First-principles data

At the RPBE//rev-vdW-DF2 level, Ta(CH₃)₃(NH₂)Cl₂(ads) → Ta(CH₃)₃(NH)Cl₂(ads) + H(ads) on ε-TaN(101̄1) (N termination) (remark: a bond is so stretched that an adsorbate may be little more than its pieces; a pose with a barely broken bond is lower) shows an activation energy from the adsorbed reactant of 2.12 eV.

According to optB88-vdW//rev-vdW-DF2, splitting of chemisorbed Al(CH₂CHCH₂)Cl₂ into adsorbed Al(CH₂CHCH₂)Cl and a chlorine adatom on Al-terminated Ni₂Al₃(101̄1) (remark: the same calculation in rev-vdW-DF2 missed its lab check) has an activation energy from the adsorbed reactant of 0.06 eV and an apparent activation energy relative to the gas-phase reactant of -2.80 eV.

At the rev-vdW-DF2 level, the reaction Rh(cod)(Cp)* → Rh(Cp)* + cod* on Rh(211) (cod: 1,5-cyclooctadiene) (remark: this method missed its lab check; an adsorbate's ring lies on the surface, and has nearly left its metal; DFT didn't follow the whole path) shows an activation energy from the adsorbed reactant of 0.45 eV.

According to optB88-vdW//rev-vdW-DF2, the reaction WOF4* → WOF3* + F* on Si-terminated tetragonal WSi2(112) precovered with 7.2 H per nm² (1.24 nm² cell) (remark: the same calculation in rev-vdW-DF2 missed its lab check on clean surfaces' barriers; the barrier may be too high, as the path starts above the reactants' lowest state; the layer rearranges into a higher form than its reference, and a lower one may exist) has an activation energy from the adsorbed reactant of 0.67 eV.

At the RPBE//rev-vdW-DF2 level, the reaction Mo(CH2CHCH2)Cp(CO)2* → Mo(cyclo[CCHCHCHCH])(CH2CHCH2)(CO)2* + H* on Mo(110) precovered with 4.6 NH per nm² (1.75 nm² cell) (remark: the barrier may be too high, as the path starts above the reactants' lowest state) shows an activation energy from the adsorbed reactant of 1.84 eV, an apparent activation energy relative to the gas-phase reactant of 0.09 eV and a ΔΔE_TS (covered − clean, each vs. gas phase) of 1.14 eV.

At the r2SCAN+rVV10//rev-vdW-DF2 level, the reaction Si3H8* → SiH3SiH2SiH2* + H* on Si-terminated HfSi(210) (axes b < c < a) (remark: the same calculation in rev-vdW-DF2 missed its lab check; an adsorbate has partly split) shows an activation energy from the adsorbed reactant of 0.27 eV.

At the rev-vdW-DF2 level, the decomposition of adsorbed SiI₂N(C(CH₃)(NCH₃))(CH₃) to adsorbed N,N'-dimethylacetamidinate and adsorbed SiI₂ over the Co/Si-terminated (110) surface of CoSi₂ (Me-amd: N,N'-dimethylacetamidinate) (remark: this method missed its lab check) shows an activation energy from the adsorbed reactant of 0.47 eV.

According to RPBE//rev-vdW-DF2, the reaction AlH3(N(CH3)3)* → AlH2(N(CH3)3)* + H* on Ir(111) precovered with 2.5 Me-amd per nm² (1.61 nm² cell, Me-amd: N,N'-dimethylacetamidinate) (remark: it may split as it lands) has an activation energy from the adsorbed reactant of 0.79 eV.

At the optB88-vdW//rev-vdW-DF2 level, CH₃CH(CH₃)OH* → CH₃CH(CH₂)OH* + H* on Ru(0001) precovered with 2.0 CH₂CHCHCH₂/nm² (1.02 nm² cell) (remark: the same calculation in rev-vdW-DF2 missed its lab check on clean surfaces' barriers) shows an activation energy from the adsorbed reactant of 0.89 eV and a ΔΔE_TS (covered − clean, each vs. gas phase) of 0.31 eV.

According to r2SCAN+rVV10//rev-vdW-DF2, the reaction Ru(tmm)* → Ru* + tmm* on Al/Ru-terminated RuAl(110) (tmm: trimethylenemethane) (remark: the same calculation in rev-vdW-DF2 missed its lab check; the slab's lower magnetic state isn't used) has an activation energy from the adsorbed reactant of 0.96 eV.

According to rev-vdW-DF2, the reaction Ni(acac)2* → Ni(acac)* + acac* on Al/Ni-terminated NiAl(110) precovered with 11.0 H per nm² (1.64 nm² cell, acac: acetylacetonate) (remark: this method missed its lab check on clean surfaces' barriers; the saddle has no imaginary mode on a rigid slab; DFT didn't follow the whole path; the saddle is mainly another motion than the bond's breaking) has an activation energy from the adsorbed reactant of 0.35 eV and an apparent activation energy relative to the gas-phase reactant of -1.36 eV.

At the RPBE//rev-vdW-DF2 level, the reaction Hf(N(CH3)2)3(NH3)(Cp)* → Hf(N(CH3)2)3(Cp)* + NH3* on Hf/N-terminated HfN(100) shows an activation energy from the adsorbed reactant of 0.27 eV.

At the optB88-vdW//rev-vdW-DF2 level, the reaction C2H6* → 2 CH3* on Mo/Si-terminated tetragonal MoSi2(110) (remark: the same calculation in rev-vdW-DF2 missed its lab check) shows an activation energy from the adsorbed reactant of 2.64 eV and an apparent activation energy relative to the gas-phase reactant of 2.24 eV.

According to r2SCAN+rVV10//rev-vdW-DF2, CH₃NC(CH₃)NCH₂* → CH₃NC(CH₂)NCH₂* + H* on Al/Cu-terminated η2-CuAl(001) (axes b < c < a) (remark: the same calculation in rev-vdW-DF2 missed its lab check) has an activation energy from the adsorbed reactant of 1.61 eV and an apparent activation energy relative to the gas-phase reactant of -2.17 eV.

At the r2SCAN+rVV10//rev-vdW-DF2 level, the reaction Sc(N(CH3)2)2* → Sc(N(CH3)2)* + N(CH3)2* on Sc/Si-terminated ScSi(010) (axes c < a < b) (remark: the same calculation in rev-vdW-DF2 missed its lab check; the saddle has no imaginary mode on a rigid slab) shows an activation energy from the adsorbed reactant of 1.23 eV.

At the optB88-vdW//rev-vdW-DF2 level, Co(CO)₃(NO)* → Co(CO)₂(NO)* + CO* on Co/Si-terminated CoSi(100) with 13.7 Si/nm² preadsorbed (1.17 nm² cell) (remark: the same calculation in rev-vdW-DF2 missed its lab check on clean surfaces' barriers; an adsorbed state may be short-lived) shows an activation energy from the adsorbed reactant of 0.49 eV.